DFT results

Formula	Space group	Case	Method	v_median of heat carriers along the axis of smallest κ [km s⁻¹]	Median lifetime of heat-carrying phonons along the direction of lowest thermal conductivity [ps]
CsBiO2	C2/c, #15	at 300 kelvin	r2SCAN	0.86	9.0
AgVAsO6	C2/c, #15	at 600 kelvin	r2SCAN	1.6	6.4
Y4OsBr4	C2/c, #15	at 600 kelvin	r²SCAN+rVV10	1.4	7.5
BiScS3	P2_1/m, #11	at 600 kelvin	r²SCAN+rVV10	1.2	9.3